Calculated properties

Q: What does HSEsol give for substitutional platinum on the iridium site (Pt_Ir) (site 2 of 2) in WFeIr6 in P4/mmm, #123 (1 in 24)?
A: The density of states N(E) averaged over approximately E_F ± 0.4 eV is 0.391 states/eV per atom, the total spin moment m_s of the cell is 0.000 μB and the maximum local spin moment is 3.733 μB.

Q: What does PBEsol give for an IrCo2Ag(11-20) slab in R-3m, #166 (5.3 Å film)?
A: The net magnetic moment μ is 0.9 Bohr magnetons per atom.

Task: estimate the r²SCAN result for TaOsSb in F-43m, #216.
Answer: lattice constant a 6.193 Å, mass density 13.78 g/cc, ⟨d_NN⟩ 2.682 Å and shortest interatomic distance 2.682 Å

Q: What does OFR2 give for Y2IrPdC in P4/mmm, #123?
A: The density of states N(E) averaged over approximately E_F ± 0.4 eV is 0.412 states/eV per atom.

Q: What does HSE06 give for the (101) surface of Sc2Sb in P4/nmm (14.7 Å film)?
A: The calculated energy gap is 0.0 eV.

Q: What does HSE06 give for a manganese aluminum(110) slab in Pm-3m, #221 (6.2 Å film)?
A: The calculated energy gap is 0.0 eV.

Task: estimate the PET-OMat-S (machine-learned potential) result for Ag2Cu7 in Immm.
Answer: Hill shear modulus 29.32 GPa, isotropic Young's modulus in the Voigt–Reuss–Hill (VRH) scheme 81.48 GPa, Poisson's ratio (Voigt–Reuss–Hill average) 0.389, polycrystalline longitudinal elastic wave velocity v_l 4.186 km s⁻¹, shear sound speed (polycrystalline) 1.782 km s⁻¹ and Debye temperature (elastic) 253.8 K

Q: What does PBEsol give for Ca2Hf3O8 in C2/m, #12 (remark: without LO-TO splitting)?
A: The highest-frequency Γ mode without LO–TO splitting is 650 cm⁻¹.

Q: What does PBEsol give for Fe2CoNi5 in Cmmm, #65?
A: The net magnetic moment μ is 1.3 Bohr magnetons per atom.

Q: What does HSE06 give for a Pt4Cu3Al3(11-20) slab in P3m1, #156 (8.3 Å film) (remark: doubtful: it includes the strain energy of another functional's geometry)?
A: The γ_surf is 1.3 J/m^2.

Task: estimate the HSE06 result for SrCa2Mg2Ga2 in R-3m, #166.
Answer: calculated energy gap 0.0 eV

Q: What does r²SCAN give for a Hf2Ta3Si4(100) slab in P21/c, #14 (12.8 Å film)?
A: The γ_surf is 2.0 J/m^2.

Q: What does r²SCAN give for TiNiSi-type YPdAl?
A: The volume is 20 Å3/atom.

Q: What does r²SCAN give for a La4AgAl(110) slab in P4/mmm, #123 (5.4 Å film)?
A: The density of states N(E) averaged over approximately E_F ± 0.2 eV is 1.037 states/eV per atom.

Q: What does r2SCAN+D3(BJ)-ATM give for a CuGa2AsSe2(010) slab in Cmc21, #36 (10.3 Å film)?
A: The γ_surf is 0.5 J/m^2.

Task: estimate the PBEsol+D3(BJ) result for K2CdGeSe3S in Cm, #8.
Answer: electron effective mass m* 0.51 m₀

Q: What does HISS give for the (100) surface of Hf3Al2 in P42/mnm (15.0 Å film)?
A: The density of states N(E) averaged over approximately E_F ± 0.2 eV is 0.691 states/eV per atom.

Task: estimate the HISS result for Hf2VS4Te2 in C2/m, #12.
Answer: net magnetic moment μ 0.2 Bohr magnetons per atom

Q: What does r2SCAN+D3(BJ) give for Al2SnSi3O11 in P1 (remark: doubtful: the cell and its end members may not have kept one structure)?
A: The ΔE_mix vs. P-1 Al2Si4O11 and P-1 Al2Sn4O11 is 55.36 meV atom⁻¹.

Q: What does PET-OMAD-S (machine-learned potential) give for TaRhCu4 in F-43m, #216?
A: The bulk elastic modulus is 206 GPa.

Q: What does sX-LDA give for a Mg2PdSn2(101) slab in I41/amd, #141 (9.1 Å film) (remark: doubtful: it includes the strain energy of another functional's geometry)?
A: The γ_surf is 0.7 J/m^2.

Q: What does PET-MAD-S 1.6 (machine-learned potential) give for FrAuSe in Cmcm, #63 (remark: doubtful: it relaxed to a cell whose proportions differ from the given one's by over 8%)?
A: The volume is 39 Å3/atom.

Q: What does LDA give for a sheet of NbO2I in Pnma, #62 (1 layer) (remark: doubtful: it includes the strain energy of another functional's geometry)?
A: The formation energy is -2.4 eV/atom.

Q: What does PBEsol give for Pb2MgCdSn2Se6 in C2, #5 (remark: doubtful: it relaxed to a cell whose proportions differ from the given one's by over 8%)?
A: The median energy of optical excitations is 2.375 eV and the ΔE_mix vs. Imm2 PbCdSnSe3 and Imm2 PbMgSnSe3 is 0.192 meV atom⁻¹.